Q: What does r2SCAN+rVV10 give for a (110) slab of tetragonal strontium niobium oxide (Sr₂NbO₄) in I4/mmm?
A: The surface energy γ is 1.16 J/m2.

Task: estimate the r2SCAN meta-GGA result for orthorhombic platinum gold boride (Pt₅Au₄B) in Cmcm.
Answer: volume per atom 15.4 A^3/atom

Q: What does r2SCAN meta-GGA give for Pt6In in P63/m?
A: The calculated density is 19.14 g/cm^3, the cohesive energy (E_coh) is 5.39 eV per atom and the N(EF) is 1.248 per eV per atom.

Task: estimate the HSE06 hybrid DFT result for orthorhombic Bi₄O₄Se₃ in Amm2.
Answer: computed smallest direct band-gap energy Eg,dir 1.63 eV

Q: What does HSE06 with spin-orbit coupling where it matters, over all directions give for monoclinic strontium sulfate in P2₁/c (carriers: electrons)?
A: The conduction-band effective mass is 0.48 m_0.

Q: What does r2SCAN meta-GGA give for orthorhombic intermetallic Au₃InSn in Pmmn?
A: The volume per atom is 21.3 A^3/atom.

Q: What does r2SCAN meta-GGA give for a dilute Cu solute in Ta2C in Pbcn?
A: The solution energy of Cu is 2.99 eV, the solution energy of Cu referenced to its chemical potential at saturation is 2.99 eV, the misfit volume of Cu is -2.9 Å3 and the change in heat of solution ΔH_sol on going from the elemental reference to saturation is 0.00 eV.

Q: What does r2SCAN+U give for monoclinic K₂V(PO₄)₂ in C2/m (remark: the magnetic order is undecided)?
A: The total magnetic moment per atom is 0.08 Bohr magnetons per atom.

Task: estimate the r2SCAN+rVV10 result for trigonal thorium hafnium selenide (Th₂HfSe₆) in P3̄1m.
Answer: bulk modulus 29 GPa

Task: estimate the HSE06 with spin-orbit coupling where it matters, averaged at 300 K, over all directions result for orthorhombic calcium magnesium telluride (CaMg₂Te₃) in Pnnm.
Answer: ⟨mh*⟩ (HSE06) 0.86 m_0

Task: estimate the r2SCAN+U result for trigonal potassium iron molybdenum oxide (KFeMo₂O₈) in P3̄m1.
Answer: highest magnetic moment on any atom 4.05 Bohr magnetons, magnetic polarization J 0.00 T and ferromagnetic stabilization energy relative to the lowest competing magnetic order -1 meV per magnetic atom

Q: What does r2SCAN meta-GGA give for a (001) slab of beta-niobium oxyphosphate in P2₁/c?
A: The surface energy γ is 1.07 J/m2.

Q: What does r2SCAN meta-GGA give for triclinic In₁₇PaMo₂TcO₃₆ in P1?
A: The G is 65 GPa and the Young's modulus is 174 GPa.

Q: What does a learned potential, on slabs that it relaxed and DFT didn't give for tetragonal SnSi₂P₃ in P4/m?
A: The ⟨γ⟩_Wulff (MLIP-relaxed slabs, not DFT-relaxed) is 0.49 J/m2, the Wulff area fraction of the main facet family from slabs relaxed with a machine-learning potential but not with DFT is 72 %, the flatness of the Wulff polyhedron based on surface slabs relaxed only with a machine-learned force field is 1, the equilibrium crystal shape (ECS) elongation from MLFF-relaxed slabs without DFT relaxation is 1.96 and the Wulff particle sphericity Ψ (surface slabs relaxed by a machine-learning force field, not DFT) is 0.83.

Task: estimate the r2SCAN meta-GGA result for cubic lithium indium nitride (Li₃InN₂) in Ia3̄.
Answer: total magnetic moment per atom 0.00 Bohr magnetons per atom

Task: estimate the HSE06 hybrid DFT result for triclinic Nb₄O₉(O₂) in P1.
Answer: computed electronic band gap 3.33 eV

Q: What does r2SCAN+rVV10 give for Ti3CBi in Cmcm?
A: The ΔEf is -0.61 eV per atom.

Q: What does r2SCAN meta-GGA give for a (101) slab of orthorhombic tantalum cobalt boride (TaCoB₃) in Cmcm (spin-unpolarized)?
A: The surface energy γ is 2.41 J/m2.

Q: What does r2SCAN+rVV10 give for a (100) slab of tetragonal Sr₃P₂O in P4/mbm?
A: The surface energy γ is 0.87 J/m2.

Q: What does r2SCAN meta-GGA give for rhombohedral intermetallic Ni₂Cu₄Zn₅Ga₂ in R3̄m?
A: The G is 54 GPa and the Young's modulus is 143 GPa.

Task: estimate the r2SCAN meta-GGA result for Pd5RhTe4 in P1.
Answer: G 33 GPa and Young's modulus 88 GPa

Q: What does r2SCAN meta-GGA give for a (0001) slab of trigonal nickel aluminum germanide (Ni₅Al₄Ge₂) in P3̄m1 (spin-unpolarized)?
A: The work function Φ is 5.10 eV.

Task: estimate the r2SCAN+U result for olivine-type CaMnGeO₄.
Answer: G 46 GPa and Young's modulus 121 GPa

Task: estimate the r2SCAN meta-GGA result for rhombohedral intermetallic Mg₁₂Pt₉Zn₄ in R3̄m.
Answer: calculated density 9.03 g/cm^3, ΔE vs. competing phases 94 meV per atom, cohesive energy (E_coh) 3.75 eV per atom and N(EF) 0.31 per eV per atom

Task: estimate the r2SCAN+rVV10 result for hexagonal intermetallic Ba₂Ir in P6₃/mmc.
Answer: calculated density 6.12 g/cm^3, ΔE vs. competing phases 255 meV per atom, cohesive energy (E_coh) 3.99 eV per atom and N(EF) 0.45 per eV per atom

Task: estimate the r2SCAN meta-GGA result for YAsTe in P4/nmm.
Answer: ΔEf -1.31 eV per atom

Q: What does r2SCAN meta-GGA give for Zr4Ta4N11 in P-1?
A: The ΔEf is -1.40 eV per atom.

Task: estimate the r2SCAN meta-GGA result for a (100) slab of monoclinic copper metavanadate in P2₁/c (remark: perhaps lowered by a distortion).
Answer: surface energy γ 0.48 J/m2

Task: estimate the DFT (PBEsol) result for monoclinic potassium arsenide (K₅As₄) in P2₁/c.
Answer: ΔEf -0.35 eV per atom
As measured, K5As4 (C2/m) has a formation enthalpy of -452.7 kJ/mol (298 K).

Task: estimate the r2SCAN meta-GGA result for orthorhombic cesium platinum germanide (CsPt₂Ge₂) in Imma.
Answer: ΔEf -0.52 eV per atom

Task: estimate the HSE06 hybrid DFT result for triclinic lanthanum chromium molybdenum nitride (La₁₂CrMo₁₁N₃₆) in P1.
Answer: bandgap calculated with spin–orbit coupling (SOC) 2.83 eV

Q: What does DD-RSH-CAM with spin-orbit coupling give for rhombohedral LaSi₂N₃Cl₂ in R32?
A: The computed difference between the lowest direct and fundamental band gaps (E_dir − Eg) in DD-RSH-CAM is 0.33 eV.